Calculated properties

Calculations on the band of the antisymmetric N-C stretch of CH3 bonded to N (mixed with the rock of CH3 bonded to N; the 3rd highest in wavenumber of 3 such; one mode per cell) at the reacting site after the step Hf-O-H* + SiH(NMe2)3 → Hf-O-SiH(NMe2)2* + HNMe2 (earlier: HfCl4 binds at O-H and loses Cl as HCl, then H2O replaces the grafted group's Cl with OH, releasing HCl (three times)) on α-cristobalite SiO2(101) with a single-silanol density of 4.9 nm⁻² (1.6 nm² surface cell) with r2SCAN+rVV10 (remark: such values missed their lab check in r2SCAN+rVV10; the product may have lower forms) yield a band position (harmonic approximation) of 1066 1/cm and a harmonic vibrational frequency upon H-to-D isotopic substitution of 833 1/cm.